formula & space group & case & experiment & method & remark & net magnetization [μB/atom] \\
\hline
tetragonal Fe2Rh2N & #123 & - & - & PBE & - & 1.30 \\
tetragonal Mn6AgZnC2 & #123 & - & - & PBE & - & 1.46 \\
Mn2RhCo & Fm-3m & - & - & PBEsol & - & 2.01 \\
VTe2 & - & 2D form, 180°-twisted bilayer, Te-on-Te stacking & - & PBE+D3(BJ) & - & 0.23 \\
Ti2Cr2CN3 & Cmmm & 1 + 1 superlattice & - & revTPSS & - & 0.43 \\
trigonal Fe2Co2NiPd & #156 & superlattice with 1/1 periodicity & - & PBEsol & - & 1.57 \\
trigonal CoCuAl & #156 & - & - & PBE & - & 0.37 \\
L12 Fe3Pt & #221 & - & saturation moment per atom 2.2 μB (Cu3Au (L1_2) type, ordered, extrapolated to 0 K, magnetization) & WC & - & 1.97 \\
trigonal Cd2MnNiO4 & #156 & superlattice with 2/2 periodicity & - & optB88-vdW & not the ground state & 0.84 \\
orthorhombic MnCoPt3Ni3 & #25 & superlattice with 1/1 periodicity & - & PBEsol & - & 1.04 \\
orthorhombic CoPtPdNi & #47 & - & - & PBEsol & - & 0.88 \\
Hf2TiCrN4 & P-3m1 & 1 + 1 superlattice & - & PBE & - & 0.30 \\
orthorhombic MnNi6Co & #38 & - & - & PBEsol & - & 1.05 \\
hexagonal MgVAs2 & #194 & - & - & revPBE & - & 0.21 \\
trigonal Co2Ni2CuPd & #156 & superlattice with 1/1 periodicity & - & RPBE & - & 0.85 \\
orthorhombic MnCoPtNi & #47 & - & - & r2SCAN & - & 1.70 \\